{"compound": "Li3YS3", "space_group": "R-3", "method": "the study of doping limits (r²SCAN+rVV10, against HSE06's band edges)", "n-type doping limit (E_CBM − EF) [eV]": 0.38, "p-type dopability limit above the valence band edge [eV]": 1.45}
{"compound": "cubic perovskite ScRh3B", "system": "(110) surface plane", "method": "r²SCAN+rVV10", "WF [eV]": 4.30}
{"compound": "Sr2CdAs2", "space_group": "Cmc21", "method": "HSE06+D3", "formation energy [eV/atom]": -1.12}
{"compound": "CaGe3S4", "space_group": "Pm", "method": "r²SCAN+rVV10", "shear elastic modulus [GPa]": 30, "elastic modulus [GPa]": 73}
{"compound": "Ti5VC6 (titanium vanadium carbide)", "space_group": "#12", "system": "He in an interstitial position", "method": "r2SCAN", "ΔM_tot of the cell on adding one He atom [μ_B]": 0.00}
{"compound": "Cu3NbTe2Se2", "space_group": "#35", "method": "r²SCAN+rVV10", "magnetic moment per atom [Bohr magnetons per atom]": 0.00}
{"compound": "Sc2W3O12", "space_group": "Pbcn", "method": "r2SCAN", "magnetic moment per atom [Bohr magnetons per atom]": 0.00}
{"compound": "Na3Sc2Pb3 intermetallic", "space_group": "#193", "method": "r2SCAN", "bulk modulus [GPa]": 36}
{"compound": "HfNbB2", "space_group": "Amm2", "system": "(001) surface, slab: large", "method": "r2SCAN", "O adsorption energy (r2SCAN) [eV]": -2.212}
{"compound": "FeRh4Ge2 (iron rhodium germanide)", "space_group": "#166", "method": "r2SCAN", "average volume per atom [Å³ per atom]": 14.4}
{"compound": "Gd2AlGe6 (gadolinium aluminum germanide)", "space_group": "#12", "method": "r2SCAN", "surface energy γ of the lowest-energy face in its most stable termination [J/m2]": 0.85, "work function Φ for the most stable facet and termination [eV]": 4.91}
{"compound": "HfTaPd6 intermetallic", "space_group": "#123", "system": "C in an interstitial position", "method": "r2SCAN", "C binding energy (one added atom) [eV]": -1.06, "volume occupied by a single inserted C atom [Å³]": 8.5, "ΔM_tot of the cell on adding one C atom [μ_B]": 0.00}